Computed values

Q: What does HSE06 give for the neutral rubidium vacancy in Bi2Ca2RbCs (P4mm) (24-atom supercell)?
A: The calculated widest gap near the Fermi level is 1.069 eV, the net spin moment of the cell is 1 μB and the largest spin moment on one atom is 0.391 μB.

Task: estimate the LDA result for manganese incorporated on the silver sublattice in AgNa2SbCl6 (R3) (sublattice concentration 1/4) (remark: doubtful: it includes the strain energy of another functional's geometry).
Answer: substitution energy 0.20 eV

Q: What does HSE06 give for CsRbCu2F6 (I422)?
A: The transverse speed of sound in a polycrystal is 2.016 km/s and the elastic Debye temperature is 262.4 K.

Q: What does SevenNet-l3i5 (machine-learned potential) give for the (101) surface plane of Sn4In2PdSr2 (I4/mmm) (17.0 Å thin film)?
A: The surface energy is 0.46 J/m2.

Q: What does OFR2 give for CoNbTi2Hf3Sb2 (Amm2)?
A: The volume is 18.7 Å³/atom.

Task: estimate the r2SCAN result for neutral interstitial aluminum in Al3N2As (P3m1) (48-atom host supercell, chemical potentials taken from the elemental phases).
Answer: formation energy 2.87 eV

Task: estimate the optB88-vdW result for the (110) surface of Ca5Au4Ge (P4/mmm) (7.5 Å film).
Answer: density of states within about 0.2 eV of the Fermi level 0.514 states/eV per atom

Task: estimate the r2SCAN result for Na2TlNbO4 (I-42m).
Answer: lattice constant a 5.883 Å and lattice constant c 7.600 Å

Q: What does r²SCAN+D3(BJ) give for the neutral gallium vacancy (next to 1 In and 3 Se) in GaInSeTe (R3m) (32-atom supercell)?
A: The mean outward shift of the defect site's first shell of neighbours is -0.464 Å and the largest shift of a host atom is 1.115 Å.

Q: What does r²SCAN-L give for sodium incorporated on the silicon sublattice in Mn5Si3-type Y5Si3 (sublattice concentration 1/12) (remark: doubtful: it includes the strain energy of another functional's geometry)?
A: The substitution energy is 3.75 eV.

Q: What does LDA give for A15 Mo3Al (Pm-3n)?
A: The density of states within about 0.4 eV of the Fermi level is 0.450 states/eV per atom.

Q: What does v2-sregTM give for δ′-Ti2N (I41/amd)?
A: The density of states within about 0.4 eV of the Fermi level is 0.474 states/eV per atom.

Task: estimate the HSE06+D3(BJ) result for a neutral Se vacancy (site 2 of 5) in TiPt2SSe5 (P3m1) (36-atom cell, from the pure elements) (remark: doubtful: it includes the strain energy of another functional's geometry).
Answer: formation energy 2.52 eV

Task: estimate the PBEsol result for Cu5NiPt4 (C2/m).
Answer: magnetic moment 0.06 μB/atom

Task: estimate the PBEsol result for YLuO4 (Cm).
Answer: bulk modulus 164 GPa

Q: What does PBEsol+DMFT give for gallium incorporated on the aluminum sublattice (site 5 of 5) in Al9MoNb2 (C2/m) (sublattice concentration 1/27) (remark: doubtful: the cells may differ in a second way, such as a distortion that only some of them made, so their differences needn't come from the stated change)?
A: The largest lasting moment of a d shell in the paramagnet is 0.169 μB and the largest instantaneous moment of a d shell is 1.720 μB.

Q: What does r2SCAN give for the neutral zirconium vacancy (14-fold site) in IrZr6Te2 (P31m) (27-atom supercell)?
A: The largest shift of a host atom is 0.140 Å.

Q: What does PBEsol give for chlorine incorporated on the carbon sublattice in Cr23C6 (Fm-3m) (sublattice concentration 1/6)?
A: The density of states within about 0.4 eV of the Fermi level is 0.908 states/eV per atom.

Q: What does PET-OMat-S (machine-learned potential) give for Fe3Ga (I4/mmm)?
A: The elastic constant C11 is 228.5 GPa, the elastic constant C12 is -20.27 GPa, the elastic constant C13 is 103.8 GPa, the elastic constant C33 is 106.0 GPa and the elastic constant C44 is 123.5 GPa.

Task: estimate the MS0 result for Ca substituting for Sr in SrMgPdZn (R3m) (1 in 13).
Answer: density of states within about 0.4 eV of the Fermi level 0.476 states/eV per atom

Q: What does r²SCAN+D3(BJ) give for a sheet of BiSbTe3 (R3m) (1 layer) (remark: doubtful)?
A: The ionization potential is 5.30 eV.

Q: What does PET-OMat-S (machine-learned potential) give for Ni4Pd4Rh (I4/mmm)?
A: The formation energy is 0.03 eV/atom.

Q: What does HSE06 give for the (101) surface of Sc6C2Bi3 (I4/mmm) (8.7 Å film) (remark: doubtful: it includes the strain energy of another functional's geometry)?
A: The surface energy is 0.96 J/m2.

Q: What does HISS give for IrTi3O (I4/mcm)?
A: The density of states within about 0.4 eV of the Fermi level is 0.430 states/eV per atom.